DFT results

Task: estimate the PBEsol result for RbScO2 [P63/mmc, #194] (uniaxial [1-100] strain of -1%).
Answer: E_strained − E_unstrained 0.891 meV per atom and applied uniaxial stress (σ > 0 for tension) -2.000 GPa